| Crystal | Symmetry | Case | Method | Surface energy [J/m²] |
|---|---|---|---|---|
| Nb2NiSi2 | C2/m, monoclinic | (11-2)-oriented surface, no spin | r2SCAN | 2.43 |
| AgGeSiP3 | Cm | (11-2) surface | r2SCAN | 0.62 |
| FeCo3Ge | Cmcm, orthorhombic | (110)-oriented surface | r2SCAN | 2.23 |
| 6H-perovskite Ba3MgSb2O9 | - | (10-12)-oriented surface | r2SCAN | 1.14 |
| Sr2Nb5O9 | P4/mmm, tetragonal | (100)-oriented surface | PBEsol | 1.31 |
| LaNi4Cu | P-6m2, hexagonal | (20-21)-oriented surface | r2SCAN | 1.77 |
| SrCu3Ru4O12 | Im-3, cubic | (411)-oriented surface | r2SCAN | 1.53 |
| Pb18TiGeO22 | I4, tetragonal | (100)-oriented surface | r2SCAN+rVV10 | 0.63 |
| Sm4PdO7 | P-1, triclinic | (1-20)-oriented surface | r2SCAN | 1.08 |
| Rh3SnB | P4/mbm, tetragonal | (100)-oriented surface | r2SCAN | 1.74 |
| Sc2Ti3Ge4 | Pnma, orthorhombic | (001)-oriented surface | r2SCAN | 1.70 |
| α-BaZn2As2 | Pnma | (102) surface | r2SCAN+rVV10 | 0.85 |